crystal, space group, method, result
Ga2RuY, #62, r2SCAN meta-GGA, nearest-neighbour bond length d(Ru–Ga) 2.51 Å; nearest-neighbour bond length d(Y–Ru) 2.83 Å
CsBiSiO4, P21/m, r2SCAN shifted to the HSE06 gap + SOC, energy at which direct absorption first reaches 1 per micrometre 4.46 eV; computed E_onset − Eg 0.03 eV; energy at which direct absorption first reaches 10 per micrometre 4.78 eV; α at 589 nm (direct transitions only) 0.00 per μm; theoretical maximum power conversion efficiency of a 0.5 μm thick solar cell from direct absorption 0.0 %